Calculated properties

Within LAK on r2SCAN geometries, a Ga atom (bonded to 4 O; 2.67 Å from the defect) at interstitial H (charge -1; as a hydroxyl; nearest metals Ga at 2.7 Å, In at 2.8 Å, In at 2.8 Å, Zn at 2.9 Å and In at 2.9 Å) in amorphous form of InGaZnO4 (remark: such values missed their lab check; a learned potential made the glass; it may ionize in a larger cell; metals trap two of the electrons, and in HSE06 such forms are almost never as stable as charge +1) is found to have a ⁷¹Ga C_Q of 18.6 MHz.